Relaxed structures from a DFT study of Ru (P63/mmc); in shear on (10-11) along [-12-10]

They can include metastable forms, forms that only their symmetry keeps from distorting, and reference structures, such as a clean host or a free molecule. Many lattices were held, and may come from another functional.

The crystal (Ru), relaxed in r2SCAN with its shear strain held at 1.4% and its other strains free:
{"group": "P-1", "cell": {"a": 2.69, "b": 2.704, "c": 4.26, "alpha": 89.61, "beta": 89.81, "gamma": 60.53}, "sites": [["Ru", "2i", 0.3333, 0.3326, 0.75]]}

The crystal (Ru), relaxed in r2SCAN with its shear strain held at 3.5% and its other strains free:
{"group": "P-1", "cell": {"a": 2.671, "b": 2.703, "c": 4.261, "alpha": 89.02, "beta": 89.55, "gamma": 61.36}, "sites": [["Ru", "2i", 0.333, 0.3315, 0.7501]]}

The crystal (Ru), relaxed in r2SCAN with its shear strain held at 7% and its other strains free:
{"group": "P-1", "cell": {"a": 2.644, "b": 2.701, "c": 4.262, "alpha": 88.03, "beta": 89.17, "gamma": 62.82}, "sites": [["Ru", "2i", 0.3319, 0.3303, 0.7503]]}

The crystal (Ru), relaxed in r2SCAN with its shear strain held at 10.5% and its other strains free:
{"group": "P-1", "cell": {"a": 2.623, "b": 2.698, "c": 4.265, "alpha": 87.03, "beta": 88.85, "gamma": 64.35}, "sites": [["Ru", "2i", 0.3297, 0.3293, 0.7511]]}

The crystal (Ru), relaxed in r2SCAN with its shear strain held at 14% and its other strains free:
{"group": "P-1", "cell": {"a": 2.607, "b": 2.695, "c": 4.267, "alpha": 86.04, "beta": 88.62, "gamma": 65.95}, "sites": [["Ru", "2i", 0.3269, 0.3296, 0.752]]}

The crystal (Ru), relaxed in r2SCAN with its shear strain held at 17.5% and its other strains free:
{"group": "P-1", "cell": {"a": 2.598, "b": 2.692, "c": 4.266, "alpha": 85.14, "beta": 88.53, "gamma": 67.66}, "sites": [["Ru", "2i", 0.3235, 0.3306, 0.7531]]}

The crystal (Ru), relaxed in r2SCAN with its shear strain held at 21% and its other strains free:
{"group": "P-1", "cell": {"a": 2.6, "b": 2.689, "c": 4.241, "alpha": 84.67, "beta": 88.44, "gamma": 69.69}, "sites": [["Ru", "2i", 0.3199, 0.3297, 0.7541]]}

The crystal (Ru), relaxed in r2SCAN with its shear strain held at 24.5% and its other strains free:
{"group": "P-1", "cell": {"a": 2.686, "b": 2.691, "c": 3.975, "alpha": 89.7, "beta": 89.45, "gamma": 75.44}, "sites": [["Ru", "2i", 0.3051, 0.305, 0.2508]]}

The crystal (Ru), relaxed in r2SCAN with its shear strain held at 18.83% and its other strains free:
{"group": "P-1", "cell": {"a": 2.597, "b": 2.691, "c": 4.259, "alpha": 84.93, "beta": 88.49, "gamma": 68.4}, "sites": [["Ru", "2i", 0.3223, 0.3303, 0.7535]]}

The crystal (Ru), relaxed in PBEsol with its shear strain held at 1.4% and its other strains free:
{"group": "P-1", "cell": {"a": 2.678, "b": 2.692, "c": 4.247, "alpha": 89.61, "beta": 89.81, "gamma": 60.53}, "sites": [["Ru", "2i", 0.3333, 0.3325, 0.75]]}

The crystal (Ru), relaxed in PBEsol with its shear strain held at 3.5% and its other strains free:
{"group": "P-1", "cell": {"a": 2.659, "b": 2.691, "c": 4.247, "alpha": 89.02, "beta": 89.55, "gamma": 61.37}, "sites": [["Ru", "2i", 0.333, 0.3314, 0.7501]]}

The crystal (Ru), relaxed in PBEsol with its shear strain held at 7% and its other strains free:
{"group": "P-1", "cell": {"a": 2.632, "b": 2.689, "c": 4.248, "alpha": 88.04, "beta": 89.17, "gamma": 62.83}, "sites": [["Ru", "2i", 0.3318, 0.3302, 0.7503]]}

The crystal (Ru), relaxed in PBEsol with its shear strain held at 10.5% and its other strains free:
{"group": "P-1", "cell": {"a": 2.611, "b": 2.686, "c": 4.251, "alpha": 87.06, "beta": 88.86, "gamma": 64.37}, "sites": [["Ru", "2i", 0.3297, 0.3291, 0.751]]}

The crystal (Ru), relaxed in PBEsol with its shear strain held at 14% and its other strains free:
{"group": "P-1", "cell": {"a": 2.595, "b": 2.682, "c": 4.253, "alpha": 86.08, "beta": 88.62, "gamma": 65.98}, "sites": [["Ru", "2i", 0.3268, 0.3292, 0.7519]]}

The crystal (Ru), relaxed in PBEsol with its shear strain held at 17.5% and its other strains free:
{"group": "P-1", "cell": {"a": 2.586, "b": 2.678, "c": 4.251, "alpha": 85.21, "beta": 88.52, "gamma": 67.71}, "sites": [["Ru", "2i", 0.3234, 0.3299, 0.7529]]}

The crystal (Ru), relaxed in PBEsol with its shear strain held at 21% and its other strains free:
{"group": "P-1", "cell": {"a": 2.588, "b": 2.675, "c": 4.225, "alpha": 84.79, "beta": 88.45, "gamma": 69.77}, "sites": [["Ru", "2i", 0.3197, 0.3286, 0.7538]]}

The crystal (Ru), relaxed in PBEsol with its shear strain held at 24.5% and its other strains free:
{"group": "P-1", "cell": {"a": 2.672, "b": 2.685, "c": 3.947, "alpha": 89.28, "beta": 88.69, "gamma": 75.83}, "sites": [["Ru", "2i", 0.3028, 0.302, 0.252]]}

The crystal (Ru), relaxed in PBEsol with its shear strain held at 18.83% and its other strains free:
{"group": "P-1", "cell": {"a": 2.585, "b": 2.677, "c": 4.244, "alpha": 85.01, "beta": 88.49, "gamma": 68.46}, "sites": [["Ru", "2i", 0.3221, 0.3295, 0.7532]]}

The crystal (Ru), relaxed in RPBE with its shear strain held at 1.4% and its other strains free:
{"group": "P-1", "cell": {"a": 2.721, "b": 2.735, "c": 4.311, "alpha": 89.61, "beta": 89.81, "gamma": 60.53}, "sites": [["Ru", "2i", 0.3333, 0.3326, 0.75]]}

The crystal (Ru), relaxed in RPBE with its shear strain held at 3.5% and its other strains free:
{"group": "P-1", "cell": {"a": 2.702, "b": 2.734, "c": 4.312, "alpha": 89.02, "beta": 89.55, "gamma": 61.36}, "sites": [["Ru", "2i", 0.333, 0.3316, 0.7501]]}

The crystal (Ru), relaxed in RPBE with its shear strain held at 7% and its other strains free:
{"group": "P-1", "cell": {"a": 2.674, "b": 2.732, "c": 4.313, "alpha": 88.04, "beta": 89.17, "gamma": 62.82}, "sites": [["Ru", "2i", 0.3318, 0.3302, 0.7503]]}

The crystal (Ru), relaxed in RPBE with its shear strain held at 10.5% and its other strains free:
{"group": "P-1", "cell": {"a": 2.653, "b": 2.729, "c": 4.315, "alpha": 87.04, "beta": 88.86, "gamma": 64.36}, "sites": [["Ru", "2i", 0.3297, 0.3295, 0.751]]}

The crystal (Ru), relaxed in RPBE with its shear strain held at 14% and its other strains free:
{"group": "P-1", "cell": {"a": 2.637, "b": 2.726, "c": 4.318, "alpha": 86.04, "beta": 88.62, "gamma": 65.95}, "sites": [["Ru", "2i", 0.3269, 0.3298, 0.7521]]}

The crystal (Ru), relaxed in RPBE with its shear strain held at 17.5% and its other strains free:
{"group": "P-1", "cell": {"a": 2.628, "b": 2.723, "c": 4.316, "alpha": 85.16, "beta": 88.53, "gamma": 67.67}, "sites": [["Ru", "2i", 0.3235, 0.3309, 0.7531]]}

The crystal (Ru), relaxed in RPBE with its shear strain held at 21% and its other strains free:
{"group": "P-1", "cell": {"a": 2.631, "b": 2.721, "c": 4.29, "alpha": 84.72, "beta": 88.47, "gamma": 69.72}, "sites": [["Ru", "2i", 0.3201, 0.3299, 0.7542]]}

The crystal (Ru), relaxed in RPBE with its shear strain held at 24.5% and its other strains free:
{"group": "P-1", "cell": {"a": 2.717, "b": 2.73, "c": 4.008, "alpha": 89.22, "beta": 88.62, "gamma": 75.85}, "sites": [["Ru", "2i", 0.3037, 0.3029, 0.2523]]}

The crystal (Ru), relaxed in RPBE with its shear strain held at 18.76% and its other strains free:
{"group": "P-1", "cell": {"a": 2.628, "b": 2.722, "c": 4.309, "alpha": 84.97, "beta": 88.5, "gamma": 68.38}, "sites": [["Ru", "2i", 0.3224, 0.3306, 0.7535]]}
